First-principles data

atomic C overlayer on the Ni-Si co-terminated (111) face of NiSi, in-plane cell area 1.16 nm² by RPBE//rev-vdW-DF2 (remark: not checked against measurements; lies above a mixture of thinner and denser layers in rev-vdW-DF2) -> E_f per adsorbate at 3.5 nm⁻² (average, referenced to CH4(g) and H2(g)) 2.37 eV
CHC-covered Al-terminated Al3Ta(110), in-plane cell area 1.4 nm² by r2SCAN+rVV10//rev-vdW-DF2 (remark: not checked against measurements; the surface itself rearranges; may be far too high, as forms that rebuild the surface were set aside) -> E_f per adsorbate at 10.8 nm⁻² (average, referenced to CH4(g) and H2(g)) 3.97 eV
EtCp adlayer on Al/Co-terminated CoAl(110), in-plane cell area 1.6 nm² by RPBE//rev-vdW-DF2 (remark: not checked against measurements; lies above a mixture of thinner and denser layers in rev-vdW-DF2) -> E_f per adsorbate at 3.1 nm⁻² (average, referenced to CH4(g) and H2(g)) 8.61 eV
adsorption layer of SiCl on the (10-11) facet of hexagonal MoSi2 with silicon termination, in-plane cell area 1.07 nm² by optB88-vdW//rev-vdW-DF2 (remark: not checked against measurements; at best metastable in rev-vdW-DF2) -> average formation energy ΔE_form per adsorbed species at 11.2 adsorbates/nm², with gaseous SiH4, HCl and H2 as references -0.79 eV
layer of Si adatoms on the Si/Ti-terminated (0001) surface of Ti5Si3, in-plane cell area 1.44 nm² by rev-vdW-DF2 (remark: not checked against measurements; at best metastable in rev-vdW-DF2; the program warned about an electronic state) -> E_f per adsorbate at 19.4 nm⁻² (average, referenced to SiH4(g) and H2(g)) -0.17 eV
layer of adsorbed acetylacetonate ligands on the Co/Si-terminated CoSi2(110) surface, 1.62 nm² cell, acac: acetylacetonate by optB88-vdW//rev-vdW-DF2 (remark: not checked against measurements; lies above a mixture of thinner and denser layers in rev-vdW-DF2) -> average formation energy ΔE_form per adsorbed species at 4.3 adsorbates/nm², with gaseous CH4, H2O and H2 as references 4.62 eV
an adlayer of CH3O on Ru(0001), 1.02 nm² cell by RPBE//rev-vdW-DF2 -> average formation energy ΔE_form per adsorbed species at 8.8 adsorbates/nm², with gaseous CH4, H2O and H2 as references 1.71 eV, average formation energy ΔE_form per adsorbed species at 9.8 adsorbates/nm², with gaseous CH4, H2O and H2 as references 1.91 eV, average formation energy ΔE_form per adsorbed species at 10.8 adsorbates/nm², with gaseous CH4, H2O and H2 as references 2.12 eV, average formation energy ΔE_form per adsorbed species at 11.8 adsorbates/nm², with gaseous CH4, H2O and H2 as references 2.30 eV
CN/HfN(100), Hf/N-terminated surface, in-plane cell area 1.03 nm² by rev-vdW-DF2 (remark: not checked against measurements; lies above a mixture of thinner and denser layers in rev-vdW-DF2) -> average formation energy ΔE_form per adsorbed species at 9.7 adsorbates/nm², with gaseous CH4, NH3 and H2 as references 2.40 eV
an adlayer of N(CH3)2 on Si-terminated NbSi2(10-12), 1.53 nm² cell by rev-vdW-DF2 (remark: not checked against measurements; the surface itself rearranges; a forced packing, past saturation) -> average formation energy ΔE_form per adsorbed species at 6.5 adsorbates/nm², with gaseous CH4, NH3 and H2 as references 1.77 eV, average formation energy ΔE_form per adsorbed species at 7.2 adsorbates/nm², with gaseous CH4, NH3 and H2 as references 2.19 eV
Cp-covered NiSi2(111) surface terminated by Si, in-plane cell area 1.15 nm² by RPBE//rev-vdW-DF2 (remark: not checked against measurements) -> E_f per adsorbate at 0.9 nm⁻² (average, referenced to CH4(g) and H2(g)) 6.52 eV, E_f per adsorbate at 1.7 nm⁻² (average, referenced to CH4(g) and H2(g)) 6.74 eV, E_f per adsorbate at 2.6 nm⁻² (average, referenced to CH4(g) and H2(g)) 6.91 eV, E_f per adsorbate at 3.5 nm⁻² (average, referenced to CH4(g) and H2(g)) 7.05 eV, E_f per adsorbate at 4.3 nm⁻² (average, referenced to CH4(g) and H2(g)) 7.25 eV, E_f per adsorbate at 5.2 nm⁻² (average, referenced to CH4(g) and H2(g)) 7.43 eV
surface-bound SiH3 on the (111) facet of nickel, in-plane cell area 0.85 nm² by r2SCAN+rVV10//rev-vdW-DF2 (remark: not checked against measurements) -> E_f per adsorbate at 1.2 nm⁻² (average, referenced to SiH4(g) and H2(g)) -1.86 eV, E_f per adsorbate at 2.4 nm⁻² (average, referenced to SiH4(g) and H2(g)) -1.86 eV, E_f per adsorbate at 3.5 nm⁻² (average, referenced to SiH4(g) and H2(g)) -1.83 eV, E_f per adsorbate at 4.7 nm⁻² (average, referenced to SiH4(g) and H2(g)) -1.73 eV
an adlayer of SiF on Mo(321), 1.11 nm² cell by RPBE//rev-vdW-DF2 -> average formation energy ΔE_form per adsorbed species at 0.9 adsorbates/nm², with gaseous HF, SiH4 and H2 as references -2.54 eV, average formation energy ΔE_form per adsorbed species at 3.6 adsorbates/nm², with gaseous HF, SiH4 and H2 as references -2.42 eV, average formation energy ΔE_form per adsorbed species at 5.4 adsorbates/nm², with gaseous HF, SiH4 and H2 as references -2.30 eV, average formation energy ΔE_form per adsorbed species at 7.2 adsorbates/nm², with gaseous HF, SiH4 and H2 as references -2.17 eV, average formation energy ΔE_form per adsorbed species at 9.0 adsorbates/nm², with gaseous HF, SiH4 and H2 as references -2.05 eV, average formation energy ΔE_form per adsorbed species at 10.8 adsorbates/nm², with gaseous HF, SiH4 and H2 as references -1.94 eV
EtCp-covered Ir(111), in-plane cell area 1.61 nm² by rev-vdW-DF2 (remark: not checked against measurements; a forced packing, past saturation) -> E_f per adsorbate at 4.3 nm⁻² (average, referenced to CH4(g) and H2(g)) 6.39 eV
molybdenum adatom layer on the silicon-terminated Mo5Si3(110) surface, in-plane cell area 1.01 nm² by RPBE//rev-vdW-DF2 (remark: not checked against measurements; lies above a mixture of thinner and denser layers in rev-vdW-DF2) -> adlayer formation energy per adsorbate at 4.0/nm², with bulk Mo as the reference state 0.99 eV, adlayer formation energy per adsorbate at 6.0/nm², with bulk Mo as the reference state 0.81 eV, adlayer formation energy per adsorbate at 8.0/nm², with bulk Mo as the reference state 0.79 eV, adlayer formation energy per adsorbate at 9.9/nm², with bulk Mo as the reference state 0.71 eV, adlayer formation energy per adsorbate at 11.9/nm², with bulk Mo as the reference state 0.59 eV
adsorbed Al(CH3) on the Al-terminated (001) surface of θ-CuAl2, in-plane cell area 1.46 nm² by r2SCAN+rVV10//rev-vdW-DF2 (remark: not checked against measurements; at best metastable in rev-vdW-DF2) -> average formation energy per adsorbed species at 10.9 per square nanometre, referred to solid aluminum and the gases CH4 and H2 0.63 eV
an adlayer of dmap on Al/Ni-terminated NiAl(110), 1.64 nm² cell, dmap: 1-dimethylamino-2-propoxide by optB88-vdW//rev-vdW-DF2 (remark: not checked against measurements) -> average formation energy per adsorbate at a coverage of 0.6 nm⁻², relative to gas-phase CH4, H2O, NH3 and H2 2.67 eV, average formation energy per adsorbate at a coverage of 1.2 nm⁻², relative to gas-phase CH4, H2O, NH3 and H2 2.85 eV, average formation energy per adsorbate at a coverage of 1.8 nm⁻², relative to gas-phase CH4, H2O, NH3 and H2 2.86 eV, average formation energy per adsorbate at a coverage of 2.4 nm⁻², relative to gas-phase CH4, H2O, NH3 and H2 3.05 eV, average formation energy per adsorbate at a coverage of 3.0 nm⁻², relative to gas-phase CH4, H2O, NH3 and H2 3.19 eV, average formation energy per adsorbate at a coverage of 4.3 nm⁻², relative to gas-phase CH4, H2O, NH3 and H2 3.43 eV
overlayer of NH2 on the Mo/N-terminated (001) surface of β-Mo2N, in-plane cell area 1.08 nm² by optB88-vdW//rev-vdW-DF2 (remark: not checked against measurements) -> E_f per adsorbate at 0.9 nm⁻² (average, referenced to NH3(g) and H2(g)) -1.09 eV, E_f per adsorbate at 3.7 nm⁻² (average, referenced to NH3(g) and H2(g)) -1.12 eV, E_f per adsorbate at 5.6 nm⁻² (average, referenced to NH3(g) and H2(g)) -1.11 eV, E_f per adsorbate at 6.5 nm⁻² (average, referenced to NH3(g) and H2(g)) -1.07 eV, E_f per adsorbate at 7.4 nm⁻² (average, referenced to NH3(g) and H2(g)) -1.05 eV, E_f per adsorbate at 9.3 nm⁻² (average, referenced to NH3(g) and H2(g)) -0.93 eV
SiH-covered Si-terminated Mo3Si(110), in-plane cell area 1.35 nm² by rev-vdW-DF2 (remark: not checked against measurements) -> E_f per adsorbate at 14.0 nm⁻² (average, referenced to SiH4(g) and H2(g)) -0.24 eV
IrSi(011) (axes b < a < c), Si-terminated, with an atomic Ir adlayer, in-plane cell area 1.57 nm² by r2SCAN+rVV10//rev-vdW-DF2 (remark: not checked against measurements; at best metastable in rev-vdW-DF2; lies above a mixture of thinner and denser layers in rev-vdW-DF2; may be far too high, as forms that rebuild the surface were set aside) -> adlayer formation energy per adsorbate at 15.3/nm², with bulk Ir as the reference state 0.60 eV
N(CH3)2/C54-TiSi2(131) adlayer (Si/Ti-terminated substrate, axes a < b < c), in-plane cell area 1.11 nm² by RPBE//rev-vdW-DF2 (remark: not checked against measurements; the surface itself rearranges; a forced packing, past saturation) -> average formation energy ΔE_form per adsorbed species at 7.2 adsorbates/nm², with gaseous CH4, NH3 and H2 as references 3.80 eV
an adlayer of atomic Al on Rh(111), 1.01 nm² cell by r2SCAN+rVV10//rev-vdW-DF2 (remark: not checked against measurements; lies above a mixture of thinner and denser layers in rev-vdW-DF2; the slab's lower magnetic state isn't used) -> adlayer formation energy per adsorbate at 4.0/nm², with bulk Al as the reference state -1.21 eV, adlayer formation energy per adsorbate at 6.0/nm², with bulk Al as the reference state -1.28 eV
fluorine adatom layer on the aluminum-terminated Al3Ti(110) surface, in-plane cell area 1.4 nm² by r2SCAN+rVV10//rev-vdW-DF2 (remark: not checked against measurements; the surface itself rearranges; lies above a mixture of thinner and denser layers in rev-vdW-DF2) -> mean reaction energy per adsorbate for forming the adlayer from F2(g), at 6.4 nm⁻² -4.56 eV, mean reaction energy per adsorbate for forming the adlayer from F2(g), at 8.6 nm⁻² -4.57 eV, mean reaction energy per adsorbate for forming the adlayer from F2(g), at 10.7 nm⁻² -4.60 eV
C2H5-covered Al-terminated RuAl(100), in-plane cell area 1.07 nm² by RPBE//rev-vdW-DF2 (remark: not checked against measurements) -> E_f per adsorbate at 0.9 nm⁻² (average, referenced to CH4(g) and H2(g)) 1.27 eV, E_f per adsorbate at 2.8 nm⁻² (average, referenced to CH4(g) and H2(g)) 1.33 eV, E_f per adsorbate at 3.7 nm⁻² (average, referenced to CH4(g) and H2(g)) 1.36 eV, E_f per adsorbate at 4.7 nm⁻² (average, referenced to CH4(g) and H2(g)) 1.47 eV, E_f per adsorbate at 5.6 nm⁻² (average, referenced to CH4(g) and H2(g)) 1.60 eV, E_f per adsorbate at 6.5 nm⁻² (average, referenced to CH4(g) and H2(g)) 1.81 eV
layer of adsorbed OH on the Si-terminated PtSi(011) slab (axes labelled so that b < a < c), in-plane cell area 1.58 nm² by rev-vdW-DF2 (remark: not checked against measurements) -> E_f per adsorbate at 0.6 nm⁻² (average, referenced to H2O(g) and H2(g)) -1.47 eV, E_f per adsorbate at 5.1 nm⁻² (average, referenced to H2O(g) and H2(g)) -1.54 eV